DFT results

Calculations on K2ScInCl6 (R-3) with r2SCAN+rVV10 yield a volume of 30 Å³/atom.

Calculations on GaAl3P2Sb2 (P-4m2) with DFT (PBEsol) yield a transverse speed of sound in a polycrystal of 3.048 km/s and an elastic Debye temperature of 348.7 K.

With rVV10, we obtain for TiV2S4Se2 (P-3m1, trigonal) a density of 4.129 g/cm³, a mean distance to the nearest neighbour of 2.430 Å, a lattice constant a of 3.380 Å, a lattice constant c of 17.72 Å and a mean distance from the V site to its 6 nearest neighbours of 2.458 Å.

With r2SCAN+D3(BJ)-ATM, we obtain for K2PdH6 (Fm-3m, cubic) a lowest optical phonon at the zone centre (negative if imaginary) of 122.8 cm⁻¹, a mean electronic relative permittivity of 2.793, a long-wavelength refractive index (mean over directions) of 1.671 and a birefringence (extraordinary less ordinary index) of 0.000.

With MS-PBEl, we obtain for LaIr3Ge2 (P6/mmm, hexagonal) a density of states within about 0.2 eV of the Fermi level of 0.330 states/eV per atom.

With HSE06 hybrid DFT, we obtain for AuAsO2 (P21/m, monoclinic) (biaxial ε∥ = +0.8%, (001) plane) a calculated band gap of 2.3 eV.

With r2SCAN meta-GGA, we obtain for TiTaW2 (F-43m, cubic) an electron-phonon coupling constant λ of 0.601 and an electrons' mean free path at 300 K of 4.636 nm.

Calculations on HfW2VC4 (P4/mmm, tetragonal) (using the HfTa2VC4 cell parameters) with r2SCAN+SOC yield a calculated band gap of 0.0 eV.

Calculations on Ga3AlN3As (P3m1, trigonal) with DFT-LDA yield a density of states within about 0.2 eV of the Fermi level of 0.136 states/eV per atom.

With DFT (PBEsol), we obtain for IrPt3 (P4/mmm, tetragonal) a resistivity times mean free path, ρλ (along c) of 5.255 10⁻¹⁶ Ω m².

Calculations on RbCdIrBrCl5 (P1, triclinic) with MACE-MPA-0+D3(BJ) (machine-learned potential) yield a shear modulus (Hill average) of 7.26 GPa, a Young's modulus (Hill average) of 18.95 GPa, a highest zone-centre vibration of the computed cell of 316.0 cm⁻¹, an energy of mixing from RbCdIrCl6 and RbCdIrBr6 in the P312 structure of -0.644 meV/atom, a Poisson's ratio (Hill average) of 0.306 and a longitudinal speed of sound in a polycrystal of 2.557 km/s.

Calculations on Ag7Pt (Fm-3m) (on the lattice of Rh7Pt) with r2SCAN meta-GGA yield a phonon-limited resistivity at 300 K of 1 μΩ cm.

With HSE06 hybrid DFT, we obtain for SrYSi4 (I-4m2) (on the lattice of SrYAl4) a lowest optical phonon at the zone centre (negative if imaginary) of 74.16 cm⁻¹.

With AK13, we obtain for Sr2AlBiO6 (I4/m) a mean electronic relative permittivity of 4.197 and a long-wavelength refractive index (mean over directions) of 2.049.

Calculations on SrLaAg2Ge2 (P-3m1, trigonal) with SevenNet-l3i5 (machine-learned potential) yield an elastic constant C44 of 24.40 GPa, a Poisson's ratio (Hill average) of 0.290, a longitudinal speed of sound in a polycrystal of 3.653 km/s, a transverse speed of sound in a polycrystal of 1.987 km/s and an elastic Debye temperature of 224.8 K.

Calculations on Al3N2As (P3m1, trigonal) (using the Ga3N2As cell parameters) with HSEsol yield a calculated band gap of 0.0 eV.

Calculations on PbSn4SeTe4 (I4mm, tetragonal) with PET-OMat-S (machine-learned potential) yield a formation energy of -0.3 eV/atom.

With HSE06 hybrid DFT, we obtain for Sr2Bi2O7 (Imma, orthorhombic) (uniaxial strain ε = -2.4% along [001]) a lattice constant a of 7.801 Å, a lattice constant b of 10.87 Å, a lattice constant c of 7.682 Å, a density of 7.189 g/cm³, a mean distance to the nearest neighbour of 2.129 Å and a shortest distance from O to its first shell of neighbours of 2.021 Å.

With r2SCAN+D3(BJ), we obtain for Hf2ZrS2Se4 (C2/m, monoclinic) (biaxial ε∥ = -2%, (001) plane) a lattice constant a of 13.60 Å, a lattice constant b of 3.649 Å, a lattice constant c of 8.959 Å, a density of 6.418 g/cm³, a mean distance to the nearest neighbour of 2.603 Å and a shortest distance from Hf to its first shell of neighbours of 2.528 Å.

Calculations on Ca2Fe3CoSi2P2 (C2) with DFT (PBEsol) yield a calculated band gap of 0.0 eV.

Calculations on HfPd2 (P6/mmm) with N12 yield a formation energy of -0.5 eV/atom.

With MS-B86bl, we obtain for Ca2CdSbBi (Cmc21, orthorhombic) (using the Ca2MgSbBi cell parameters) a calculated smallest direct gap of 0.245 eV.

With DFT (PBEsol), we obtain for beta-ZrSi (biaxial ε∥ = +2%, (010) plane) a lowest optical phonon at the zone centre (negative if imaginary) of 148.1 cm⁻¹.

With DFT (PBEsol), we obtain for Ba3SrCo2Pd2N2 (Fmmm, orthorhombic) a bulk modulus of 71 GPa.